Calculated properties

We ran MACE-MPA-0 (machine-learned potential) on the (111) surface of alpha-Fe (thickness t = 7.2 Å) and found that its surface formation energy is 2.7 J/m^2. In experiments on Fe (Im-3m), the mean surface energy is 1.95 J/m². We ran SevenNet-0 (machine-learned potential) on the (100) surface of Ni2GeSi [Pmn21] (5.0 Å film) and found that its surface formation energy is 1.3 J/m^2. We ran DFT-LDA on the (112̄0) surface of K₂ClBr [#166] (thickness t = 6.6 Å) and found that its surface formation energy is 0.3 J/m^2. When the (100) surface of FeCoNi [#107] (thickness t = 6.2 Å) is calculated with SevenNet-0 (machine-learned potential), the surface formation energy is 2.2 J/m^2. We ran non-SCC DFTB (tight binding) on the (0001) surface of β-Si₃N₄ [#176] (thickness t = 5.9 Å) and found that its surface formation energy is 1.6 J/m^2. In the lab, Si3N4 (phase not stated) shows a mean surface energy of 1.8 J/m² (clean powder). When the (110) surface of MnNiO₂ [#123] (thickness t = 4.4 Å) is calculated with DFT (PBE) (remark: not the ground state; doubtful), the surface formation energy is 0.5 J/m^2. We ran r2SCAN meta-GGA on the (100) surface of Ge₃Si₂C [#44] (thickness t = 3.6 Å) and found that its surface formation energy is 0.9 J/m^2. When the (101̄0) surface of Sc₂InN₃ [#164] (thickness t = 8.4 Å) is calculated with DFT (PBE) (remark: doubtful: it includes the strain energy of another functional's geometry), the surface formation energy is 2.8 J/m^2.